Calculated properties

| Formula | System | Functional | Remark | Molecular adsorption energy (negative if bound) [eV] |
|---|---|---|---|---|
| a-SiO2 (4.1 OH/nm²) | Mo(CO)6 adsorbed on a full inhibitor layer of trimethoxy(propyl)silane (bound by Si(nPr)(OMe)3 + H* → SiC5H13O2* + CH4O; 2.8 per nm²), simulation cell cross-section 1.45 nm² | rev-vdW-DF2//r2SCAN+rVV10 | not checked against measurements; one patch of a glass that a learned potential made; the slab has a lower form | -0.45 |